Simulation summary

CaAgSF [P4/nmm] by r2SCAN meta-GGA → shear modulus 33.0 GPa, Young's modulus 85.9 GPa, Poisson ratio 0.30, density 4.83 g/cm³, hydrostatic bulk modulus 71.6 GPa, universal anisotropy index 0.14
N3H [Cc, #9] by r²SCAN+rVV10 shifted to the HSE06 gap → refractive index at long wavelengths 1.77, electronic permittivity 3.13, refractive index at 589 nm 1.81, birefringence at long wavelengths 0.532, birefringence at 589 nm 0.574, Abbe number 29
NbVRu [P4/nmm, #129] by r2SCAN meta-GGA → reflectance (450 nm) 62 %, reflectance (550 nm) 60 %, reflectance (633 nm) 56 %, reflectance (650 nm) 56 %
Hf2GeN [P6_3/mmc, #194] by r2SCAN meta-GGA → wavelength (dip in reflectance) 560 nm, reflectance (dip in reflectance) 53 %